Computed values

optB88-vdW//r²SCAN+rVV10 run on amorphous SiO2 surface bearing 4.1 OH groups per nm², MoOF4 adsorbed on a full inhibitor layer of bis(dimethylamino)dimethylsilane (bound by SiMe2(NMe2)2 + H* → SiC4H12N* + C2H7N; 2.1 per nm²), 1.45 nm² surface unit cell (remark: not checked against measurements; one patch of a glass that a learned potential made; the slab has a lower form) finished: molecular adsorption energy (negative if bound) = -1.06 eV